Q: What does DFT-HSE06 give for V_{Pt}^0 (next to 4 Nb and 8 Pt) in Pd2Pt5Nb (I4/mmm) (calculated in a cell of 32 atoms)?
A: The N(E) within ~0.4 eV of EF is 0.540 states/eV per atom.

Task: estimate the WC result for MgCdHgZnS4 (I-4).
Answer: effective mass of electrons 0.15 mₑ

Task: estimate the DFT-PBEsol result for a (110)-oriented slab of MnTaTi (around 11 angstroms thick, outermost manganese swapped out for hafnium).
Answer: N(E) within ~0.2 eV of EF 0.991 states/eV per atom

Task: estimate the DFT-r2SCAN result for a neutral Co-on-Ti antisite in TiCo4Cu (F-43m) (24-atom cell) (remark: doubtful).
Answer: N(E) within ~0.4 eV of EF 0.896 states/eV per atom, spin polarisation near the Fermi level -57.53 %, net spin magnetisation per cell 26.17 μB and largest on-site spin moment 2.071 μB

Q: What does r2SCANh give for Te_{Ni}^0 in NiTeO4 (P-1) (calculated in a cell of 36 atoms) (remark: doubtful: the moment doesn't fit the electron count, so bands are partly filled on this k-mesh)?
A: The calculated maximum gap around the Fermi energy is 1.013 eV, the calculated HOMO-LUMO energy gap ΔEHL is 0.000 eV, the net spin magnetisation per cell is 2.25 μB and the largest on-site spin moment is 1.707 μB.

Q: What does rev-vdW-DF2 give for Cu4Ag (C2/m) (remark: doubtful: it includes the strain energy of another functional's geometry)?
A: The E_form is 0.08 eV atom⁻¹.

Task: estimate the WC result for Co3Pd5Ni2 (P3m1) (remark: doubtful: it includes the strain energy of another functional's geometry).
Answer: E_form 0.08 eV atom⁻¹

Task: estimate the DFT-r2SCAN result for Ni_{Al} (next to 2 Al and 10 Pt) in Al3Pt5 (Pbam) (sublattice concentration 1/12).
Answer: substitution energy E_sub 2.00 eV

Q: What does DFT-r2SCAN give for C_{i}^0 in GeSi7C2 (R3m) (calculated in a cell of 30 atoms)?
A: The N(E) within ~0.4 eV of EF is 0.104 states/eV per atom.

Task: estimate the DFT-r2SCAN result for Cd_{In} (site 1 of 2) in In3Au12Cr (P4/mmm) (sublattice concentration 1/6).
Answer: lattice parameter a 4.139 Å, unit cell dimension c 16.83 Å, mean distance between the dopant and its 12 nearest neighbours 2.952 Å and relative variation of the volume per atom -0.241 %

Q: What does DFT-PBEsol give for Ga2Au5Ge2 (C2/m) (remark: without LO-TO splitting)?
A: The highest Γ-point phonon frequency is 214 1/cm.

Task: estimate the SevenNet-l3i5 (machine-learned potential) result for ZnZr5 (P4/mmm).
Answer: Hill-averaged shear modulus GH 22.92 GPa, aggregate Young's modulus Y (VRH) 63.37 GPa, elastic stiffness c11 117.2 GPa, elastic stiffness c12 77.60 GPa, elastic stiffness c13 82.10 GPa and elastic stiffness c33 94.79 GPa

Task: estimate the SevenNet-0 (machine-learned potential) result for Al6Ni2RhPt3 (I4mm).
Answer: Hill-averaged shear modulus GH 28.85 GPa, aggregate Young's modulus Y (VRH) 80.87 GPa, highest phonon frequency at q = 0 for the cell used in the calculation 330.3 1/cm, νH 0.402, aggregate compressional wave velocity VP 4.249 km s⁻¹ and polycrystalline transverse sound velocity 1.722 km s⁻¹

Task: estimate the PET-OMat-S (machine-learned potential) result for Pd5Se (P-1).
Answer: Hill-averaged shear modulus GH 36.93 GPa, aggregate Young's modulus Y (VRH) 102.1 GPa, νH 0.383, aggregate compressional wave velocity VP 4.245 km s⁻¹, polycrystalline transverse sound velocity 1.850 km s⁻¹ and Debye temperature from elastic constants 248.6 K

Q: What does DFT-r2SCAN give for V_{Hg}^0 (next to 1 S and 3 Se) in Hg4SSe3 (Pmm2) (calculated in a cell of 32 atoms)?
A: The average outward breathing displacement of the defect's nearest neighbours is -0.216 Å and the largest displacement of a host atom is 0.267 Å.

Task: estimate the r2SCAN+rVV10 result for Ba3Mn3Zn3Se8S (C2/m) (close pair) (remark: not the ground state).
Answer: calculated maximum gap around the Fermi energy 1.356 eV and calculated HOMO-LUMO energy gap ΔEHL 1.356 eV